r2SCAN gives Hf2ZnAl3 (P63/mmc) an Im ε$_{inter}$ at ħω = 0.5 eV of 45, an Im ε$_{inter}$ at ħω = 0.75 eV of 47, an Im ε$_{inter}$ at ħω = 1 eV of 30, an Im ε$_{inter}$ at ħω = 1.25 eV of 34, an Im ε$_{inter}$ at ħω = 1.5 eV of 32 and an Im ε$_{inter}$ at ħω = 2 eV of 24.
r2SCAN predicts that NaZnRhF$_6$ (#163) has an in-plane (ab) electron effective mass of 19 m_0.
r²SCAN+rVV10 predicts that ZrH$_2$Cl$_3$ (#194) has a Zr 4d PDOS at E$_F$ (states/eV/Zr atom) of 0.32, a H 1s PDOS at E$_F$ (states/eV/H atom) of 0.00 and a Cl 3p PDOS at E$_F$ (states/eV/Cl atom) of 0.024.
r²SCAN+U gives Sr$_2$Co(OH)$_6$ (#14) a per-atom electron population of the occupied Co(3d) states of 7.2, an occupied Co 3d band center relative to the valence band maximum of -2.21 eV, a per-atom electron population of the occupied O(2p) states of 5.2, an occupied O 2p band center relative to the valence band maximum of -3.23 eV, a per-atom electron population of the occupied H(1s) states of 0.3 and an occupied H 1s band center relative to the valence band maximum of -6.06 eV.